Within r²SCAN, ScTiBe2Si2 (space group P-3m1, no. 164) is found to have an optical dielectric constant (real part, 633 nm) of 4.3 and an imaginary part of the dielectric function at 633 nm of 18.

Zr2IrGa (space group P21/m, no. 11) was studied in r²SCAN, where its E_f equals -0.84 eV atom⁻¹.

Co2Mn3Fe(PO4)6 (space group P1) was studied in r2SCAN+U, where its net magnetic moment μ equals 0.14 μB/atom.

Ag2MnF6 (space group P-3, no. 147) was studied in r2SCAN+U shifted to the HSE06 gap, where its absorption threshold for vertical transitions at α = 1 μm⁻¹ equals 2.94 eV, its computed onset energy in excess of the band gap Eg equals 0.04 eV, its absorption threshold for vertical transitions at α = 10 μm⁻¹ equals 3.04 eV, its α_dir(589 nm) equals 0.00 per μm and its limiting efficiency of a 0.5-micrometre-thick solar cell based on the direct absorption spectrum equals 5.2 %.

Hf4GeAs3 (space group P-3m1) was studied in r²SCAN, where its width of the hyperbolic region equals 0.00 eV and its average imaginary part of the interband relative permittivity (800–2500 nm) equals 27.

Within r2SCAN+rVV10 shifted to the HSE06 gap, C10H10CdCl2N2 (space group P21/c, no. 14) is found to have an absorption threshold for vertical transitions at α = 1 μm⁻¹ of 5.01 eV, a computed onset energy in excess of the band gap Eg of 0.35 eV, an absorption threshold for vertical transitions at α = 10 μm⁻¹ of 5.70 eV, an α_dir(589 nm) of 0.00 per μm and a limiting efficiency of a 0.5-micrometre-thick solar cell based on the direct absorption spectrum of 0.0 %.

MgMnP2O7 (space group C2, no. 5) was studied in HSE06, where its computed minimum direct band gap equals 5.71 eV.

Within r2SCAN+SOC, KPdPaTe3 (space group Cmcm, no. 63) is found to have a SOC-induced valence-band spin splitting of 0.00 meV, a valence-band spin-splitting constant of 0.00 eV Å, a magnitude of the conduction-band spin splitting of 0.00 meV and a conduction band spin splitting parameter αc of 0.00 eV Å.